Computed values

When ordered Sn₀.₂₅Si₀.₇₅O₂ [P2/m] is calculated with DFT-PBEsol, the minimum first-shell distance around Sn is 1.989 angstrom and the d_max from Sn to its first coordination shell is 2.078 angstrom.
When SnGeSi10 [Cm] is calculated with DFT-PBE, the minimum first-shell distance around Sn is 2.528 angstrom and the d_max from Sn to its first coordination shell is 2.580 angstrom.
We ran rev-vdW-DF2 on Sn7ZnO8 [Cm] and found that its minimum first-shell distance around Sn is 2.142 angstrom and its d_max from Sn to its first coordination shell is 2.399 angstrom.
When ordered Sn₁.₅Ge₁.₅N₄ [Pm] is calculated with DFT-PBE, the minimum first-shell distance around Sn is 1.999 angstrom and the d_max from Sn to its first coordination shell is 2.091 angstrom.
We ran DFT-PBE on Ge5SnN8 [Pm] and found that its minimum first-shell distance around Sn is 1.980 angstrom and its d_max from Sn to its first coordination shell is 2.044 angstrom.
We ran DFT-r2SCAN on Pb₃Sn₂S₅ [C2/m] (+2.25% shear strain between [100] and [010]) (remark: doubtful: the cells may differ in a second way, such as a distortion that only some of them made, so their differences needn't come from the stated change) and found that its minimum first-shell distance around Sn is 2.633 angstrom.
We ran rev-vdW-DF2 on Sn₃CdO₄ [C2/m] and found that its minimum first-shell distance around Sn is 2.163 angstrom and its d_max from Sn to its first coordination shell is 2.429 angstrom.
When SnGeSi [Cm] is calculated with DFT-PBE, the minimum first-shell distance around Sn is 2.588 angstrom and the d_max from Sn to its first coordination shell is 2.778 angstrom.
We ran DFT-PBE on SnSi₂C₃ [Cm] and found that its minimum first-shell distance around Sn is 2.094 angstrom and its d_max from Sn to its first coordination shell is 2.169 angstrom.
We ran DFT-PBEsol on ordered Sn₀.₂Si₀.₈ [Cm] and found that its minimum first-shell distance around Sn is 2.514 angstrom and its d_max from Sn to its first coordination shell is 2.591 angstrom.
We ran DFT-PBE on Sn₄SSeTe₂ [P2/m] and found that its minimum first-shell distance around Sn is 2.968 angstrom and its d_max from Sn to its first coordination shell is 3.195 angstrom.
When Sn₆SiC₅ [Cm] is calculated with DFT-r2SCAN, the minimum first-shell distance around Sn is 2.142 angstrom and the d_max from Sn to its first coordination shell is 3.643 angstrom.